[DFT-PBE] TiHfSiGe (Pmm2): lattice parameter along the a axis = 3.808 angstrom, cell parameter along the b axis = 7.508 angstrom, lattice constant c = 4.758 angstrom, density ρ = 7.987 g/cm³, average distance from each atom to its closest neighbor = 2.645 angstrom
[DFT-PBEsol] ε-titanium dihydride: lattice parameter along the a axis = 3.177 angstrom, lattice constant c = 4.135 angstrom, density ρ = 3.968 g/cm³, average distance from each atom to its closest neighbor = 1.895 angstrom, shortest H–X distance (X in the first shell) = 1.895 angstrom, largest H–ligand distance in the first coordination shell = 2.247 angstrom; vs experiment: a = 4.44 Å (ε, face-centred tetragonal, face-centred tetragonal cell, cathodically formed hydride layer), density = 3.91 g/cm³ (face-centred tetragonal)
[DFT-PBEsol] ZrCu (Cm): lattice parameter along the a axis = 6.426 angstrom, cell parameter along the b axis = 8.158 angstrom, lattice constant c = 5.321 angstrom, density ρ = 7.618 g/cm³, average distance from each atom to its closest neighbor = 2.611 angstrom, lattice angle β of the conventional cell = 104.7 deg; vs experiment: ZrCu (amorphous): density = 7.404 g/cm³
[DFT (LDA)] CdZn5O6 (Cm), +2.4% biaxial strain in the (100) plane: lattice parameter along the a axis = 16.62 angstrom, cell parameter along the b axis = 3.302 angstrom, lattice constant c = 5.761 angstrom, density ρ = 5.993 g/cm³, average distance from each atom to its closest neighbor = 1.971 angstrom, shortest O–X distance (X in the first shell) = 1.925 angstrom